Simulation summary

| Crystal | Symmetry | Case | Theory | Result |
|---|---|---|---|---|
| K2PdSe2 | Immm | on the lattice of K2PdS2 | LAK | calculated bandgap 1.36 eV |
| TaNb3AsBi3 | Pmm2 | -1.2% uniaxial strain along [010] | r2SCAN | frequency of the lowest Γ-point optical mode (negative values denote imaginary frequencies) 41.44 cm^-1 |
| CoPtSi4 | R-3m | - | LDA | volume 13.9 Å3/atom |
| ordered Rb0.5K1.5In2PbSn | I4mm | - | MACE-MPA-0 (machine-learned potential) | bulk elastic modulus 16 GPa |